DFT results

Crystal & Space group & Case & Method & Remark & Result \\
\hline
monoclinic Ag$_4$Hf$_2$S$_4$TeSe & Cm, No. 8 & - & HSE06 & - & calculated band gap 1.79 eV \\
trigonal Co$_3$AuSn$_2$(10-10) & P-3m1, No. 164 & 14.9 Å film & r²SCAN & - & surface energy 1.00 J/m2 \\
Mg2HgZn2Te5 & Imm2 & - & PET-MAD-S 1.6 (machine-learned potential) & - & shear modulus (Hill average) 16.63 GPa; Young's modulus (Hill average) 43.86 GPa; Poisson's ratio (Hill average) 0.319; longitudinal speed of sound in a polycrystal 3.432 km/s; transverse speed of sound in a polycrystal 1.770 km/s; elastic Debye temperature 186.1 K \\
monoclinic Au$_5$Zn$_2$Al$_2$(0 0 1) & C2/m, No. 12 & 20.7 Å film & HSE06 & - & density of states within about 0.2 eV of the Fermi level 0.208 states/eV per atom \\
Ti6SiC2N2 & C2/m & - & MS0 & - & density of states within about 0.4 eV of the Fermi level 0.355 states/eV per atom \\
orthorhombic V$_5$Mn$_6$Al & Immm, No. 71 & neutral vanadium vacancy (Vac$_{\mathrm{V}}$) (site 1 of 3), 24-atom cell & GGA-PBEsol & doubtful & density of states within about 0.4 eV of the Fermi level 0.695 states/eV per atom; spin polarisation near the Fermi level -34.80 %; net spin moment of the cell 7.5 μB; largest spin moment on one atom 1.359 μB \\
rhombohedral Na$_2$SiTeO$_6$ & R3, No. 146 & neutral Te vacancy (V$_{\mathrm{Te}}$), 40-atom cell & r²SCAN+D3(BJ) & doubtful & calculated widest gap near the Fermi level 1.628 eV \\
tetragonal ZrGaSe & P4/nmm, No. 129 & Se-site P (P$_{\mathrm{Se}}$), 1 in 8 & r²SCAN & doubtful: the result may have an error that comes from the set-up or the analysis & mean distance from the doped site to its 5 nearest neighbours 2.697 Å \\